Computed values

Zn6ScHfN6 (P-3m1, #164) by r²SCAN => B_0 165 GPa
CaLuHf2N4 (Imma, #74) by r²SCAN => polarization contrast in reflectance at 633 nm 3 points, average interband ε_2 from 800 to 2500 nm 0.9, ⟨σ_abs⟩/V over the 700–1350 nm band for a small sphere in H₂O 35.8 μm² per μm³, ⟨σ_abs⟩/V over the 400–700 nm band for a small sphere in H₂O 4.4 μm² per μm³
(100) Fe7Ga4Al20 surface (Pm-3, #200), ISPIN = 1 by r²SCAN (remark: may be polar) => surface formation energy 1.6 J m-2
WO3 (P63) by r2SCAN+U => elastic shear modulus 49 GPa, tensile modulus 112 GPa